Computed values

low-density amorphous structure of InGaZnO4 at 5.53 grams per cubic centimetre, Ga atom (bonded to 5 O; 3.76 Å from the defect) at interstitial H (charge -1; as H on metal; nearest metals Zn at 1.6 Å, Zn at 1.7 Å, In at 3.2 Å, In at 3.4 Å and Zn at 3.4 Å) by LAK on r2SCAN geometries (remark: such values missed their lab check; a learned potential made the glass; usually not the lowest form at this charge) → ⁷¹Ga QCC (C_Q) -16.4 MHz